Calculated properties

| Formula | Space group | Case | Method | Conduction band minimum below the vacuum level [eV] | observed |
|---|---|---|---|---|---|
| Ca₂AlMoO₆(001) slab | P2₁/c | 2 O termination above AlMo, from the bulk band edges | HSE06 | 3.59 | - |
| PbBi₄Te₇(0001) slab | P3̄m1 | Te termination above Bi, Te and Bi, from the bulk band edges | r2SCAN+rVV10 | 4.49 | - |
| CuGaSeS(101) slab | I2₁2₁2₁ | Cu termination above S, from the bulk band edges | r²SCAN | 4.24 | - |
| La3NbO7 | Cmcm | (001) surface, ending in La2O3 over 2 O, from the bulk band edges | r²SCAN | 0.92 | - |
| BaSn₃O₄(213̄0) slab | P6̄2c | Sn (out of Sn₂O₂) termination above Sn and BaO, from the bulk band edges | r²SCAN | 2.20 | - |
| manganese gallium selenide(110) slab | P4̄2m | half a plane of MnSe₂ termination above Se, from the bulk band edges | HSE06 | 4.75 | - |
| PtSnSe(100) slab | Pca2₁ | SnSe termination above 2 Pt, from the bulk band edges | r²SCAN | 4.74 | - |
| monoclinic magnesium tungsten oxide(011) slab | - | O termination above Mg, from the bulk band edges | HSE06 | 2.52 | - |
| CaLaCuSe₂S(130) slab | Cmcm | Cu termination above CaS, from the bulk band edges | r²SCAN | 2.97 | - |
| ZnGaON(010) slab | Pmc2₁ | O termination above Ga, from the bulk band edges | r²SCAN | 4.21 | - |
| C₄H₂₀MnN₄O₁₈V₆(010) slab | P1̄ | O termination above H and OH₂, from the bulk band edges | HSE06 | 3.90 | - |
| BaGa2O3S | Imm2 | (100) surface, ending in Ga2S over 2 O, from the bulk band edges | HSE06 | 2.86 | - |
| Ba₂ZnO₂F₂(110) slab | I4/mmm | half a plane of O termination above Ba₂ZnF₂, from the bulk band edges | HSE06 | 1.63 | - |
| X1 phase YSO(101̄) slab | - | O termination above 2 O, from the bulk band edges | r²SCAN | 1.40 | - |
| Rh2O3(III)-type indium(III) oxide(001) slab | - | O termination above In and O, from the bulk band edges | HSE06 | 4.41 | In2O3 (Ia-3): electron affinity = 4.5 eV |
| Ba₂UO₂(PO₄)₂(001) slab | C2/m | O termination above O and Ba, from the bulk band edges | r²SCAN | 4.19 | - |
| FePtSbO₆(0001) slab | P3̄1c | half a plane of Fe termination above 3 O, from the bulk band edges | r2SCAN+U | 6.64 | - |
| ZnIn₃AsTe₄(013) slab | P1 | InTe₂ termination above ZnIn₂AsTe, from the bulk band edges | r2SCAN+rVV10 | 4.32 | - |
| Sr2Cu2CoO2Se2 | I4/mmm | (001) surface, ending in half a plane of Cu over Se, from the bulk band edges | r²SCAN | 3.77 | - |
| MgZnSi₂P₄(101) slab | I4̄ | half a plane of P termination above Zn, from the bulk band edges | HSE06 | 4.39 | - |
| cadmium silicon phosphide(110) slab | I4̄2d | P termination above CdSi, from the bulk band edges | r²SCAN | 3.96 | - |
| ZrSeS₂(102) slab | P2₁/m | half a plane of S termination above Se, half a plane of S and Zr, from the bulk band edges | r2SCAN+rVV10 | 4.68 | - |
| cubic STO(100) slab | Pm3̄m | half a plane of TiO₂ termination above SrO, from the bulk band edges | HSE06 | 3.13 | SrTiO3 (Pm-3m): electron affinity = 3.9 eV |
| Fe2GeO5 | P-1 | (001) surface, ending in 2 O over Fe and O, from the bulk band edges | r2SCAN+U | 5.16 | - |
| BaAu₂(SO₄)₄(100) slab | C2/m | 2 O termination above S₂O₂, from the bulk band edges | r²SCAN | 6.53 | - |
| Mg₂HgCdSe₄(110) slab | I4̄2m | Mg₂Se₂ termination above HgCdSe₂, from the bulk band edges | HSE06 | 4.29 | - |
| orthorhombic strontium plumbate(010) slab | - | half a plane of O termination above Pb, from the bulk band edges | HSE06 | 4.72 | - |
| Na₂GeTeO₆(101̄1) slab | P3̄1c | O termination above Na, from the bulk band edges | r²SCAN | 3.43 | - |
| bismuth disulfide(100) slab | P2₁ | S termination above S and BiS, from the bulk band edges | r2SCAN+rVV10 | 4.60 | - |
| Zr3SnO8 | P-43m | (211) surface, ending in O (out of ZrSnO2) over O, half a plane of O and 2 Zr, from the bulk band edges | HSE06 | 2.88 | - |
| Mg₃NiO₄(310) slab | Pm3̄m | MgNiO₂ termination above Mg₂O₂, from the bulk band edges | r2SCAN+U | 1.64 | - |
| Bi6TeO12 | R-3 | (11-20) surface, ending in Bi over O and O, from the bulk band edges | HSE06 | 1.99 | - |